DFT results

formula & theory & remark & result \\
\hline
Zn on InAs(110) & r2SCAN with HSE06 band edges & this method failed a lab check: a barrier's change between two contacts on one III–V crystal; this method failed a lab check: a barrier's change between two nitrides or other such compounds on Si or Ge & electron barrier -0.238 eV; hole barrier 0.487 eV \\
hexagonal BN(0001) grown on orthorhombic YF₃(010) & r2SCAN+rVV10 & - & work of separation 0.270 J/m²; shortest distance across 2.87 Å; interface dipole -0.145 eV \\
interface of InGaAs (18.75% In) with InAlP (37.5% In), pseudomorphic on GaAs(001) & HSE06 with spin–orbit coupling & - & electron barrier from the first layer into the second 0.226 eV; hole barrier from the first layer into the second 0.881 eV; calculated first layer's gap 1.03 eV; calculated second layer's gap 2.14 eV \\
perovskite CaSnO₃(010) grown on cubic CaS(100) & r2SCAN+rVV10 & - & work of separation 2.06 J/m²; shortest distance across 2.33 Å; interface dipole 0.538 eV \\